Computed values

Task: estimate the DFT (PBEsol) result for trigonal AgBaFeNaO₈V₂ (#156) (biaxially strained by -1% in the (0001) plane).
Answer: strain-induced change in total energy 1.835 meV per atom and half-trace of the in-plane stress tensor (compression negative) -2.112 GPa